Computed values

Q: What does PBEsol give for W2RuCo5 (space group Amm2) (-3% uniaxial strain along [010])?
A: The volume is 11 Å^3/atom.

Task: estimate the PBEsol result for MgCdZn4Se6 (space group P3m1).
Answer: calculated band gap Eg 0.9 eV

Task: estimate the r2SCAN result for RbGaHf2O6 (space group P4/mmm) (at 5 GPa).
Answer: relative volume variation -2.900 %

Q: What does PBEsol+D3(BJ) give for montroydite (HgO) (uniaxial strain ∥ [100]: +1.5%, transverse dimensions constant) (remark: doubtful: it relaxed to a cell whose proportions differ from the given one's by over 8%)?
A: The direction-averaged hole mass mh (harmonic mean) is 1.628 mₑ, the strain energy is 1.471 meV atom⁻¹ and the tension-positive uniaxial stress is 2.096 GPa.